First-principles data

CO adsorbed on Al/Cu-terminated η2-CuAl(001) (axes b < c < a) by detailed balance with unit sticking on rev-vdW-DF2 (remark: this method missed its lab check on binding energies) => log10 of the desorption rate constant in s⁻¹ (200 °C) 7.7, log10 of the desorption rate constant in s⁻¹ (300 °C) 8.9, log10 of the desorption rate constant in s⁻¹ (400 °C) 9.8